Calculated properties

crystal, space group, case, method, remark, result
amorphous phase of SrTiO3, -, "reaction Sr-O + H2 → Sr-H + H-O of one molecule with one Sr-O bond, at one 2.48 Å bond picked as typical, with the attacked Sr bonded to 6 O, and the leaving O to 1 Ti and 3 Sr at angles of 99°, 110° and 149° to the bond", r2SCAN on r2SCAN+rVV10 geometries, the same calculation in r2SCAN+rVV10 missed its lab check on reaction energies; a learned potential made the glass; other bonds change too; the search is unsure in glasses with a metal; reducing the cations instead may be far more favourable; the attacked bond doesn't fully break, energy of the product minus that of the free molecule plus the empty glass 1.05 eV
an extra Mo atom in amorphous WN, -, "relaxed from the largest voids, mean over sites", RPBE on r2SCAN geometries, not checked against measurements; a learned potential made the glass, dissolution energy relative to bulk Mo 0.22 eV
Ga2O3 (amorphous), -, "O atom (bonded to 3 Ga at 1.80 to 2.15 Å), defect-free, quenched sample 6", r2SCAN with semicore states, such values missed their lab check; a learned potential made the glass, oxygen-17 quadrupolar coupling C_Q 5.19 MHz
gaseous HfOF2, -, name: difluorooxohafnium, binary-encounter-Bethe (BEB) theory on G0W0 levels//ωB97X-D3(BJ), not checked against measurements, total electron-impact ionization cross section at 12 eV 0.124 Å²; total electron-impact ionization cross section at 15 eV 0.741 Å²; total electron-impact ionization cross section at 20 eV 2.38 Å²; total electron-impact ionization cross section at 30 eV 4.77 Å²; total electron-impact ionization cross section at 50 eV 7.11 Å²; total electron-impact ionization cross section at 70 eV 8.03 Å²
(CH3)2NNH2* → N(CH3)2* + NH2* on Ru(0001) precovered with 9.8 O atoms/nm², -, 1.02 nm² cell, harmonic transition-state theory on r2SCAN+rVV10//rev-vdW-DF2, "the same calculation in rev-vdW-DF2 missed its lab check on clean surfaces' barriers; any barrier to entering the layer is left out; may be too fast, as any rise to the separated fragments isn't counted", "common logarithm of the reaction probability per surface collision from the gas phase at 300 °C, layer blocking not included 0.0"
ordered inverse spinel dizinc stannate, P4122, interstitial boron atom, DFT-r2SCAN, -, Bader charge on B for defect charge state q = +3 2.40 e
Al(acac)I2 adsorbed on Al/Cu-terminated η2-CuAl(001) (axes b < c < a), -, acac: acetylacetonate, optB88-vdW//rev-vdW-DF2, "the same calculation in rev-vdW-DF2 missed its lab check; some starts fell apart, so it may be short-lived", "chemisorption or physisorption energy (negative if bound) -2.60 eV; formation energy with Al(s), CH4(g), H2O(g), HI(g) and H2(g) as reference species -1.58 eV"
clean α-Al2O3(1-102), -, "surface Al atom (bonded to 5 O, and to O of the adsorbate; 0.1 Å below the adsorbate-free surface's top heavy atom; one of 2 alike) beside intact adsorbed acetic acid, coverage 0.82 per nm²", HSE06 ΔSCF on r2SCAN+rVV10 geometries, "its calibration, in a metal, may not carry over; at best metastable, as a reacted form is lower", "Al 2p3/2 binding energy (referenced to the vacuum level of the adsorbate-free surface, calibrated to one measured line) 79.07 eV"
reaction MoH2Cp2* → MoH2(cyclo[CCHCHCHCH])(Cp)* + H* on Mo(111), -, -, harmonic transition-state theory on rev-vdW-DF2, "this method missed its lab check on barriers; it probably has a faster way to split; only an estimate, as no saddle converged; further bonds break past the saddle", log10 of the reactive uptake coefficient per gas-surface collision at T = 300 °C 0.0
antipolar orthorhombic Pbca Hf0.5Zr0.5O2 with cation fractions of 6.25% silicon and 6.25% cerium, -, "stress-free, one quasi-random Hf14Zr14Si2Ce2O64 cell", DFT-r2SCAN, not checked against measurements, calculated energy gap (counting any defect levels) 2.2 eV
MgO, Fm-3m, "Sc on Mg's site, net spin 0 μB at charge +1 and 1 μB at charge 0", DD-r2SCAN, such values missed their lab check, "E_abs for electron photoemission to the conduction band from q = 0 (vertical) 2.67 eV; vertical transition energy for radiative hole capture, initial charge state 0 5.95 eV"
amorphous In-Ga-Zn oxide (In:Ga:Zn = 1:3:6), -, "O atom (of a hydroxyl; neighbours Zn at 1.98 Å (which has 4 O), Zn at 2.15 Å (5 O), In at 2.33 Å (6 O); H at 0.983 Å; 0.98 Å from the defect) at interstitial H (charge +1; as a hydroxyl; nearest metals Zn at 2.4 Å, Zn at 2.4 Å, Zn at 2.5 Å, In at 2.8 Å and Ga at 2.8 Å)", LAK with a full core hole on r2SCAN geometries, such values missed their lab check; a learned potential made the glass; includes a lasting rearrangement of the glass, oxygen K-edge absorption threshold shift ΔE relative to the same atom in the absence of the defect 1.91 eV; O K-edge XAS centroid shift vs. the same atom in the defect-free structure 0.93 eV